Computed values

Ti4BN3 [R-3m] by DFT (PBEsol) => volume 9.7 Å³/atom
In2OTe2 [I41md] by hybrid DFT (HSE06) => volume 39.8 Å³/atom
SrNiAuZn2 [Cmcm] by hybrid DFT (HSE06) => volume 19.9 Å³/atom
Cu4P [I4/m] by DFT (r2SCAN) => volume 11.8 Å³/atom